Computed values

Q: What does r²SCAN give for a Σ9(114) grain boundary in Rh with Si at interstitial site 2, B at interstitial site 3 and B at the tight substitutional site?
A: The GB segregation energy E_seg per defect is -0.175 eV, the grain boundary formation energy is 1.04 J/m^2, the excess volume per unit area is 1.03 angstrom and the grain boundary specific resistivity is 0.7781 fΩ m².

Q: What does r²SCAN give for the As dopant occupying void site 3, surrounded by 2 Ti and 6 Si atoms, in the film of amorphous-Ti0.50Si0.50-on-Si contact sample 6?
A: The extra volume due to the impurity atom is 16.7 Å3, the residual ΔE after dopant removal is 0.00078 eV and the magnitude of the volume change remaining once the dopant is removed is 0.065 Å3.

Task: estimate the a tunnelling model on HSE06 with spin–orbit coupling result for the P-on-Si defect in atomic layer 5 (site 8, next to 4 Si atoms) of the Si/amorphous Ti0.50Si0.50 junction, wide sample 1.
Answer: log10 of the specific contact resistivity in Ω·cm² -9.48

Task: estimate the a tunnelling model on r2SCAN (VASP, relaxed) result for the B_Ge substitutional defect with 1 Ti, 3 Ge and 1 Si nearest neighbors at site 4 in plane 2 of Si0.5Ge0.5/a-Ti0.33(Si,Ge)0.67 interface sample 4.
Answer: log10 of the specific contact resistivity in Ω·cm² -9.14

Q: What does r2SCAN (VASP, unrelaxed) give for a-Ti0.50Si0.50/Si (contact sample 1, dopant: Ga_Si, plane 4, site 1, NN: 4 Si)?
A: The E_seg relative to the bulk is -0.559 eV and the n-SBH change is 0.643 eV.

Task: estimate the r2SCAN (VASP, relaxed, force limit: 0.01) result for the selenium dopant occupying silicon site 19 (surrounded by 7 Ti, 1 Ge and 1 Si) in the film of an a-Ti0.50(Si,Ge)0.50-on-Si0.5Ge0.5 contact (wide sample 2).
Answer: E_seg relative to the bulk -1.85 eV, n-SBH change -0.0179 eV and extra volume due to the impurity atom 3.78 Å3

Task: estimate the RPA (GPAW, free layers: 2, layers: 4) result for O-covered Ti(0001).
Answer: adsorption energy ΔE_O at θ = 1/4 ML -5.92 eV, differential adsorption energy of oxygen on going from 1/4 to 1/2 monolayer -5.64 eV and adsorption energy of oxygen on increasing the coverage from 1/2 to 1 ML -4.85 eV

Q: What does HSE06 with spin–orbit coupling give for B for Si in the film (site 5, with 5 Ti and 3 Si as neighbours) at a contact of amorphous Ti0.50Si0.50 on Si, sample 1?
A: The E_seg relative to the bulk is -0.565 eV and the n-SBH change is -0.035 eV.

Q: What does PET-MAD (a learned potential) give for Ge hopping along O-Sn(for Si⁴⁺)-O at a Si(110)/SiO2 interface, model D (around 20: Si-O-Si 140° and 144°) at -5.0% strain?
A: The ΔE of the hop is -5.92 eV and the migration barrier height ΔEm is 0.222 eV.

Q: What does PET-MAD (a learned potential) give for Si hopping along O-Ge(for Si⁴⁺)-O in amorphous SiO2, model E (around 32: Si-O-Si 120° and 133°) at +1.5% strain?
A: The ΔE of the hop is -1.01 eV and the migration barrier height ΔEm is 0.615 eV.

Task: estimate the HSE06 (our DFT code, free layers: 2, k points: 12, layers: 4) result for O on Al(111) under -4.5% strain.
Answer: adsorption energy ΔE_O at θ = 1/4 ML -4.32 eV, differential adsorption energy of oxygen on going from 1/4 to 1/2 monolayer -4.30 eV, adsorption energy of oxygen on increasing the coverage from 1/2 to 1 ML -4.60 eV and work function shift at 1/4 ML coverage -0.02 eV

Q: What does PET-MAD (a learned potential) give for the Cu Σ27(115) GB with interstitial C at site 1 (4× supercell)?
A: The GB segregation energy E_seg per defect is -0.746 eV, the grain boundary formation energy is 0.599 J/m^2 and the excess volume per unit area is 0.217 angstrom.

Q: What does PET-MAD (a learned potential) give for O migration along the Si⁰–Si²⁺–O path at the Si(001)/SiO2 interface (model B, entry 46, Si–Si distance 2.34 Å, Si–O–Si angle 150°)?
A: The ΔE of the hop is 5.46 eV and the migration barrier height ΔEm is 5.86 eV.

Q: What does PET-MAD (a learned potential) give for O on Al/Zn/Al(111) (ε = -4.8%)?
A: The adsorption energy ΔE_O at θ = 1/4 ML is -5.28 eV, the differential adsorption energy of oxygen on going from 1/4 to 1/2 monolayer is -5.44 eV, the adsorption energy of oxygen on increasing the coverage from 1/2 to 1 ML is -5.56 eV and the perpendicular O vibrational frequency at 1/4 ML is 447 cm⁻¹.

Q: What does r2SCAN (VASP, four layers) give for O on V(110) under +1% strain?
A: The adsorption energy ΔE_O at θ = 1/4 ML is -5.44 eV, the differential adsorption energy of oxygen on going from 1/4 to 1/2 monolayer is -4.86 eV, the adsorption energy of oxygen on increasing the coverage from 1/2 to 1 ML is -3.92 eV and the work function shift at 1/4 ML coverage is -0.25 eV.

Task: estimate the HSE06 result for Si hopping along Si³⁺-O-Si⁴⁺ at a Si(110)/SiO2 interface, model C (across 33: Si-O-Si 156°).
Answer: formation energy referenced to the atom in crystalline Si 3.77 eV and migration barrier height ΔEm 2.10 eV